Q: What does DFT (PBEsol) give for ordered Ni2Ge0.5Si0.5 (P-6) (lattice parameters set to Pd4GeSi values)?
A: The average nearest-neighbor distance ⟨dNN⟩ is 2.404 Å and the mean distance between the Ni site and its first-shell neighbors is 2.652 Å.